Simulation summary

Crystal	Space group	Case	Theory	Calculated energy band gap [eV]
Ba3Ti2O6	I4/mmm, #139	(101) surface plane, 11.7 Å film	PBEsol	0.0